| Formula | Space group | Case | Method | Result |
|---|---|---|---|---|
| luzonite (Cu3AsS4) | - | (100) plane strained biaxially by -2.4% | r²SCAN | density of states within about 0.2 eV of the Fermi level 0.055 states/eV per atom; energy relative to the unstrained cell 6.904 meV/atom; mean in-plane stress, positive in tension -2.470 GPa |
| InSnBi | Pnma | +1.5% biaxial strain in the (010) plane, other dimensions held | revTPSS | density of states within about 0.4 eV of the Fermi level 0.549 states/eV per atom |
| AlPt2Y | P6_3/mmc | - | PBEsol | volume 18.2 Å³/atom |
| Mo2Lu2C3 | C2/m | under biaxial strain of +1.5% in the (001) plane, other dimensions fixed | PBEsol | density of states within about 0.2 eV of the Fermi level 0.316 states/eV per atom; energy relative to the unstrained cell 8.169 meV/atom; mean in-plane stress, positive in tension 6.292 GPa |